DFT results

formula	space group	theory	reflectivity at 589 nm [%]	refractive index n (λ = 589 nm)	k (589 nm)	refractive index n (λ = 193 nm)	k (193 nm)
Ta$_5$Nb$_3$Mn$_4$In$_4$	I4mm	r2SCAN	57.99	4.389	3.571	1.325	2.808